Simulation summary

compound; symmetry; system; theory; remark; formation energy [eV]
TaZrS4; P2/m; neutral Ta interstitial, 24-atom cell, from the pure elements; MACE-MPA-0 (machine-learned potential); doubtful: it includes the strain energy of another functional's geometry; -0.51
La₂PdSi₃; No. 69; neutral Si antisite on the Pd site (Si_{Pd}), 24-atom supercell, referenced to the pure elements; GGA-PBEsol; -; 1.04
ordered Hf₂.₅Zr₀.₅C₂N; No. 156; neutral C antisite on the N site (C_{N}) (site 1 of 2), 48-atom supercell, referenced to the pure elements; GGA-PBEsol; -; 1.86
PtPdCu₆; No. 123; neutral Cu vacancy (V_{Cu}) (next to 8 Cu, 2 Pd and 2 Pt), 32-atom supercell, referenced to the pure elements; SevenNet-l3i5 (machine-learned potential); -; 1.12
KBaCoH₆; No. 216; neutral H interstitial (Hᵢ), 36-atom supercell, referenced to the pure elements; r2SCAN+rVV10; -; 1.37
Zn4S3Se; Cm; neutral Se vacancy (site 1 of 2), 32-atom cell, from the pure elements; rev-vdW-DF2; doubtful: it includes the strain energy of another functional's geometry; 3.06
ordered Ge₀.₂₅Si₀.₇₅; No. 156; neutral Si vacancy (V_{Si}) (site 3 of 6), 32-atom cell, Ge-rich growth conditions; HSE; doubtful: it includes the strain energy of another functional's geometry; 4.02
Ca₂AgIn₈; No. 123; neutral Ag vacancy (V_{Ag}), 44-atom supercell, referenced to the pure elements; HSE; doubtful: it includes the strain energy of another functional's geometry; 0.36
Hf2TiNi4Si4; Immm; neutral Si-on-Ni antisite, 33-atom cell, from the pure elements; GGA-PBEsol; -; 1.59
europium(II) thiosilicate; No. 11; neutral Eu vacancy (V_{Eu}) (site 1 of 2), 28-atom supercell, referenced to the pure elements; PET-OMat-S (machine-learned potential); -; 3.54
ZrS₂Br₂; -; neutral S vacancy (V_{S}) (site 2 of 2) in a sheet, 30-atom supercell, referenced to the pure elements; GGA-PBEsol; -; 0.48
AgCuZn₂; No. 119; neutral Ag antisite on the Zn site (Ag_{Zn}) (site 1 of 2), 36-atom supercell, referenced to the pure elements; GGA-PBEsol; -; 0.27